Calculations on monoclinic O4WZn (carriers: electrons, per-atom: 0.05) with DFT-PBEsol yield a critical temperature for superconductivity at an electron doping concentration of 0.05 per atom of 1.9 K, a superconducting critical temperature T_c at an electron doping of 0.05 per atom (anisotropic theory) of 3.0 K, an electron-phonon coupling strength with 0.05 extra electrons per atom of 0.44 and a logarithmic average phonon frequency ω_log at a doping of 0.05 electrons per atom of 28.9 meV.
With DFT-PBEsol, we obtain for BiS2 (C2/m, monoclinic) (carriers: electrons, per-atom: 0.05) a critical temperature for superconductivity at an electron doping concentration of 0.05 per atom of 5.3 K, a superconducting critical temperature T_c at an electron doping of 0.05 per atom (anisotropic theory) of 5.6 K, an electron-phonon coupling strength with 0.05 extra electrons per atom of 0.81 and a logarithmic average phonon frequency ω_log at a doping of 0.05 electrons per atom of 10.3 meV.
Calculations on CaCu2O4 (I4_1/a, tetragonal) (carriers: electrons, per-atom: 0.05) with DFT-PBEsol yield a critical temperature for superconductivity at an electron doping concentration of 0.05 per atom of 0.0 K, a superconducting critical temperature T_c at an electron doping of 0.05 per atom (anisotropic theory) of 0.0 K, an electron-phonon coupling strength with 0.05 extra electrons per atom of 0.11 and a logarithmic average phonon frequency ω_log at a doping of 0.05 electrons per atom of 33.1 meV.